Simulation summary

compound & symmetry & system & functional & remark & result \\
\hline
ordered In$_{0.5}$Ga$_{0.5}$P$_{0.75}$Sb$_{0.25}$ & No. 1 & neutral phosphorus vacancy (V$_\text{P}$) (next to 2 Ga and 2 In), 32-atom simulation cell & DFT (r2SCAN) & - & average outward displacement of the defect's nearest neighbors -0.202 Å; maximum host-atom displacement 1.087 Å \\
W$_3$VS$_5$Se$_3$ & No. 6 & neutral tungsten vacancy (Vac$_\text{W}$) (site 3 of 3), 24-atom simulation cell & r2SCAN+rVV10 & - & average outward displacement of the defect's nearest neighbors 0.011 Å; maximum host-atom displacement 0.487 Å \\
Co2TiO4 & Imma & neutral Ti-on-Co antisite (4-fold site), 28-atom cell & DFT (r2SCAN) & not the ground state & average outward displacement of the defect's nearest neighbors -0.114 Å; maximum host-atom displacement 0.127 Å \\
GaAl$_2$AsSb$_2$ & No. 8 & neutral aluminum vacancy (V$_\text{Al}$) (next to 1 As and 3 Sb), 36-atom simulation cell & DFT (r2SCAN) & - & average outward displacement of the defect's nearest neighbors -0.200 Å; maximum host-atom displacement 0.272 Å \\
ordered In$_{0.875}$Ga$_{0.125}$As$_{0.625}$Sb$_{0.375}$ & No. 160 & neutral antimony vacancy (V$_\text{Sb}$) (site 1 of 3), 48-atom simulation cell & DFT (r2SCAN) & - & average outward displacement of the defect's nearest neighbors -0.298 Å; maximum host-atom displacement 0.806 Å \\
Ba$_2$PbB$_6$O$_{12}$ & No. 148 & neutral oxygen vacancy (V$_\text{O}$) (next to 2 B), 42-atom simulation cell & hybrid DFT (HSE06) & - & average outward displacement of the defect's nearest neighbors -0.265 Å; maximum host-atom displacement 0.521 Å \\
Hf$_6$PdIn$_2$ & No. 189 & neutral indium on the hafnium site (In$_\text{Hf}$) (13-fold site), 27-atom simulation cell & DFT (r2SCAN) & - & average outward displacement of the defect's nearest neighbors 0.025 Å; maximum host-atom displacement 0.125 Å \\
YIrZn4 & F-43m & neutral Y-on-Zn antisite, 24-atom cell & DFT (r2SCAN) & - & average outward displacement of the defect's nearest neighbors 0.136 Å; maximum host-atom displacement 0.170 Å \\
Y$_2$PtNi$_3$Si$_4$ & No. 115 & neutral yttrium vacancy (V$_\text{Y}$), 30-atom simulation cell & DFT (r2SCAN) & - & average outward displacement of the defect's nearest neighbors -0.019 Å; maximum host-atom displacement 0.076 Å \\
Sn$_3$Br$_2$I$_4$ & No. 164 & neutral iodine vacancy (V$_\text{I}$) (site 2 of 2), 36-atom simulation cell & r2SCAN+rVV10 & - & average outward displacement of the defect's nearest neighbors -0.291 Å; maximum host-atom displacement 0.391 Å \\
Sr$_2$Au$_4$Zn$_3$Ga & No. 115 & neutral zinc vacancy (V$_\text{Zn}$) (4-fold site), 30-atom simulation cell & DFT (r2SCAN) & - & average outward displacement of the defect's nearest neighbors -0.001 Å; maximum host-atom displacement 0.105 Å \\
ordered RuGe$_{0.125}$Si$_{0.875}$ & No. 123 & neutral silicon vacancy (V$_\text{Si}$) (site 3 of 5), 32-atom simulation cell & DFT (r2SCAN) & - & average outward displacement of the defect's nearest neighbors 0.036 Å; maximum host-atom displacement 0.099 Å \\
LaAgSeTe & No. 14 & neutral tellurium on the selenium site (Te$_\text{Se}$), 32-atom simulation cell & hybrid DFT (HSE06) & doubtful: a label or description may not fit the structure that was computed & average outward displacement of the defect's nearest neighbors 0.144 Å \\
Cu$_2$SiSe$_3$ & No. 44 & neutral selenium on the copper site (Se$_\text{Cu}$), 30-atom simulation cell & DFT (r2SCAN) & - & average outward displacement of the defect's nearest neighbors 0.342 Å; maximum host-atom displacement 0.893 Å \\
Mg$_2$InN & No. 166 & neutral magnesium vacancy (V$_\text{Mg}$), 28-atom simulation cell & DFT (r2SCAN) & - & average outward displacement of the defect's nearest neighbors 0.207 Å; maximum host-atom displacement 0.221 Å \\
Cu$_5$Ge & No. 12 & neutral germanium on the copper site (Ge$_\text{Cu}$) (site 2 of 3), 36-atom simulation cell & DFT (r2SCAN) & - & average outward displacement of the defect's nearest neighbors 0.037 Å; maximum host-atom displacement 0.161 Å \\
Ti$_3$Nb$_2$CN$_4$ & No. 107 & neutral titanium vacancy (V$_\text{Ti}$) (site 3 of 3), 50-atom simulation cell & DFT (r2SCAN) & - & average outward displacement of the defect's nearest neighbors 0.076 Å; maximum host-atom displacement 0.147 Å \\
Mg$_{14}$NbGa & No. 187 & neutral magnesium vacancy (V$_\text{Mg}$) (next to 12 Mg), 32-atom simulation cell & DFT (r2SCAN) & - & average outward displacement of the defect's nearest neighbors -0.034 Å; maximum host-atom displacement 0.087 Å \\
NbMo$_{15}$ & No. 221 & neutral molybdenum vacancy (V$_\text{Mo}$) (site 4 of 4), 32-atom simulation cell & DFT (r2SCAN) & - & average outward displacement of the defect's nearest neighbors -0.018 Å; maximum host-atom displacement 0.067 Å \\
SrMgS$_2$O$_8$ & No. 148 & neutral oxygen vacancy (V$_\text{O}$) (4-fold site), 48-atom simulation cell & hybrid DFT (HSE06) & - & average outward displacement of the defect's nearest neighbors -0.089 Å; maximum host-atom displacement 0.369 Å \\
Cs2IrClBr5 & I4mm & neutral Br vacancy (site 1 of 2), 36-atom cell & DFT (r2SCAN) & - & average outward displacement of the defect's nearest neighbors 0.174 Å; maximum host-atom displacement 0.174 Å \\
MgZr$_3$O & No. 221 & neutral zirconium on the magnesium site (Zr$_\text{Mg}$), 35-atom simulation cell & DFT (r2SCAN) & - & average outward displacement of the defect's nearest neighbors -0.023 Å; maximum host-atom displacement 0.032 Å \\
Ca$_4$GaSb & No. 123 & neutral antimony vacancy (V$_\text{Sb}$), 24-atom simulation cell & DFT (r2SCAN) & - & average outward displacement of the defect's nearest neighbors 0.035 Å; maximum host-atom displacement 0.035 Å \\
ordered Mg$_{0.75}$Cd$_{0.125}$Zn$_{0.125}$S & No. 123 & neutral cadmium on the magnesium site (Cd$_\text{Mg}$) (site 1 of 3), 32-atom simulation cell & DFT (r2SCAN) & - & average outward displacement of the defect's nearest neighbors 0.053 Å; maximum host-atom displacement 0.061 Å \\